PBEsol ΔSCF on r2SCAN+rVV10 geometries gives a Cl atom (in BCl2; bonded to B; one of 2 alike) of reacted BCl3 (split into CH3BCl2 (with CH3 from the slab, with no bond to the surface) and Cl (on Si)) on amorphous SiO2 with 4.1 Si-CH3 per nm² (coverage 0.69 per nm²) (remark: its lab check passed, but had no case like this; one small patch, and a learned potential made the glass; other products may be lower) a Cl 2p3/2 binding energy (referenced to the vacuum level of the adsorbate-free surface, calibrated to one measured line) of 205.36 eV.

CCSD(T)//ωB97X-D3(BJ) predicts that gaseous IrI(CO)3 (name: tricarbonyliodoiridium) (remark: not checked against measurements; probably a little low, as the bonds to iodine come out too short) has a vertical EA of 1.32 eV and a vertical electron detachment energy of the anion of 2.21 eV.